Computed values

- SiH3 adsorbed on the (111) surface of rhodium precovered with 1.3 hfac per nm², 1.57 nm² cell, hfac: hexafluoroacetylacetonate: r2SCAN+rVV10//rev-vdW-DF2 (remark: the same calculation in rev-vdW-DF2 missed its lab check on clean surfaces; the slab's lower magnetic state isn't used) formation energy (reference species: SiH4(g), H2(g)) -2.76 eV
- Si-site vacancy close to the interface of a HfO2/SiO2 bilayer on Si(001), 4.4 Å inside the Si at interface 1, the upper (001) face against SiO2, a site bonded to 4 Si, Fermi level at Si VBM, with Si as reservoir: HSE06 (remark: one site in one model; a nearby site is lower; a lower state of another sort isn't counted; a broken-symmetry spin state; not checked against measurements) defect formation energy in charge state 0 4.10 eV
- NH2 adsorbed on Al/Co-terminated CoAl(110) precovered with 3.3 I per nm², 0.91 nm² cell: rev-vdW-DF2 (remark: this method missed its lab check on clean surfaces) formation energy (reference species: NH3(g), H2(g)) -0.74 eV, change in E_ads with respect to the pristine surface (positive = less strongly bound) -0.12 eV
- CF adsorbed on Ru(0001) precovered with 5.9 N per nm², 1.02 nm² cell: optB88-vdW//rev-vdW-DF2 (remark: the same calculation in rev-vdW-DF2 missed its lab check on clean surfaces) formation energy relative to CH4(g), HF(g) and H2(g) 1.61 eV, change in E_ads with respect to the pristine surface (positive = less strongly bound) 0.55 eV